We ran DFT-LDA on a neutral Al vacancy (site 2 of 3) in ZnAl6 [R-3m] (28-atom cell) and found that its DOS near EF (about ±0.4 eV) is 0.404 states/eV per atom.
When a neutral Se vacancy defect (v_Se) (site 1 of 3) in WNbSe3Te [P3m1, No. 156] (supercell of 24 atoms) is calculated with DFT-LDA (remark: doubtful), the DOS near EF (about ±0.4 eV) is 0.281 states/eV per atom.
When a P atom occupying a Se lattice site (P_Se) (site 2 of 4) in MoTaSe4 [P-3m1, No. 164] (1 in every 24 substituted) is calculated with DFT (PBE), the DOS near EF (about ±0.4 eV) is 0.348 states/eV per atom.
When a neutral P vacancy in LiNiP2O7 [C2] (33-atom cell) is calculated with r2SCAN meta-GGA, the DOS near EF (about ±0.4 eV) is 0.209 states/eV per atom, the spin polarization around the Fermi energy is -21.52 %, the total spin moment ms of the cell is 3.905 Bohr magnetons and the maximum local spin moment is 1.603 Bohr magnetons.
We ran r2SCAN meta-GGA on a neutral Cu vacancy in θ-Al2Cu [I4/mcm] (24-atom cell) and found that its DOS near EF (about ±0.4 eV) is 0.344 states/eV per atom.
When an Al atom occupying a Ni lattice site (Al_Ni) in NiPt2Co [Pmmm, No. 47] (with 12.5% aluminum) is calculated with DFT (PBEsol), the DOS near EF (about ±0.4 eV) is 1.205 states/eV per atom, the spin polarization around the Fermi energy is -43.27 %, the total spin moment ms of the cell is 24.77 Bohr magnetons and the maximum local spin moment is 1.929 Bohr magnetons.
When Al2Mg [I4/mmm, No. 139] is calculated with r2SCAN meta-GGA, the DOS near EF (about ±0.4 eV) is 0.393 states/eV per atom.
When a B atom occupying a N lattice site (B_N) (site 1 of 3) in Ti4ZrN5 [R-3m, No. 166] (with 5% boron) is calculated with r2SCAN meta-GGA, the DOS near EF (about ±0.4 eV) is 0.378 states/eV per atom.
We ran DFT (PBE) on TaNbCN [P3m1] and found that its DOS near EF (about ±0.4 eV) is 0.558 states/eV per atom.
When MoNbS4 [P-6m2, No. 187] is calculated with r2SCAN+rVV10, the DOS near EF (about ±0.4 eV) is 0.351 states/eV per atom.
When a Br atom occupying a S lattice site (Br_S) (next to 3 Sn) in Sn3MoS8 [R-3m, No. 166] (with 6.25% bromine) is calculated with DFT-LDA (remark: doubtful), the DOS near EF (about ±0.4 eV) is 0.364 states/eV per atom.
When Bi substituting for Sb in SbGaSe2Te [R3m] (1 in 7) is calculated with DFT-LDA, the DOS near EF (about ±0.4 eV) is 0.206 states/eV per atom.
We ran WC on Ti3HfSi3Ge [Pm, No. 6] and found that its DOS near EF (about ±0.4 eV) is 0.389 states/eV per atom.
When Zr6ScMgSi8 [C2, No. 5] is calculated with rVV10, the DOS near EF (about ±0.4 eV) is 0.420 states/eV per atom.
When substitutional Cs (Cs_Sr) in bcc strontium (with 12.5% cesium) is calculated with DFT (PBEsol) (remark: doubtful: the average over energy may be far from the value at the Fermi level itself, and can even change the other way), the DOS near EF (about ±0.4 eV) is 1.303 states/eV per atom.
When a neutral Hf vacancy defect (v_Hf) (3-fold site) in Hf2SSeTe2 [P3m1, No. 156] (supercell of 24 atoms) is calculated with vdW-DF, the DOS near EF (about ±0.4 eV) is 0.216 states/eV per atom.